First-principles data

DD-RSH-CAM run on Zn2SiO4-III (space group Pnma) finished: computed smallest direct gap = 7.089 eV; vs experiment: Zn2SiO4 (willemite, R-3): band gap 5.4 eV